CaCo2(P2O7)2 (space group P1, #1)
functional: r2SCAN+U
volume per atom: 11.8 Å^3/atom